Computed values

TaW6 (I4/mmm, No. 139), +0.75% isotropic strain within the (001) plane; PET-MAD-S 1.6 (machine-learned potential); average volume per atom 16.3 Å³/atom
AuCuSn2 (P-3m1, No. 164); PBEsol; average volume per atom 20.3 Å³/atom